DFT results

Within r²SCAN, tetragonal Ag3Co3Fe2 (P4mm) is found to have a ΔH_f of 0.22 eV per atom.